Calculated properties

At the r2SCAN level, P on Ge's site next to Sn on Ge's site in diamond-cubic Ge in Fd-3m (at the measured lattice, charge +1, C3v symmetry) shows an average distance between the defect P and its 3 neighbouring Ge atoms in a supercell of 64 lattice sites sampled at a single k-point of 2.406 Å and a net μ_spin of 0 Bohr magnetons.